DFT results

When a Hf atom (in C9H23HfN2O; bonded to O and 2 N, and to 2 O of the surface) of the adsorbed product of the step O-Hf(NEtMe)3* + iPrOH → O-Hf(NEtMe)2(OiPr)* + HNEtMe (earlier: Hf(NEtMe)4 binds at O-H and loses NEtMe as HNEtMe) on α-cristobalite SiO2(101) slab with single (Q3) silanols at a coverage of 4.9 nm⁻² (surface coverage 0.61 nm⁻²) is calculated with r2SCAN+rVV10 (remark: the product may have lower forms), the r(Hf-O) is 1.98 Å, the smallest bond length d(Hf–N) is 2.02 Å, the longest Hf–N bond is 2.04 Å, the d_min(Hf_ads–O_surf) is 1.98 Å, the longest Hf–O bond length to the surface is 2.54 Å and the vertical distance above the highest heavy atom of the adsorbate-free surface is 1.4 Å.